Compound  Symmetry  System  Functional  Highest zone-centre vibration of the computed cell [cm⁻¹]  Largest spin moment on one atom [μB]
NiCN2  #187  under an applied pressure of 8 GPa  DFT-PBEsol  1977  0.000